Crystal  Case  Functional  Remark  Result
clean Co(0001) surface  surface Co atom (bonded to 9 Co, and to F of the adsorbate; 0.2 Å above the adsorbate-free surface's top heavy atom; one of 6 alike) beside reacted MoF6 (split into F5Mo (on Co) and F (on Co)), adsorbate coverage of 1.19 per nm²  r2SCAN on r2SCAN+rVV10 geometries  other products may be lower  ground-state Bader charge of Co 0.24 e; final-state partial charge on Co from Bader analysis, including the charge of the core hole 0.10 e; ground-state μ_spin(Co) 1.94 Bohr magnetons; Co atomic spin moment (core-hole state) 0.59 Bohr magnetons
bare CoSi2(111), ending in a Si-Co-Si trilayer  surface Co atom (bonded to 7 Si, and to Cl of the adsorbate; 0.5 Å below the adsorbate-free surface's top heavy atom) beside reacted SiH3Cl (split into SiH3 (on Co and Si) and Cl (on Co and Si)), coverage 0.91 per nm²  r2SCAN on r2SCAN+rVV10 geometries  other products may be lower  ground-state Bader charge of Co -0.78 e; final-state partial charge on Co from Bader analysis, including the charge of the core hole -0.54 e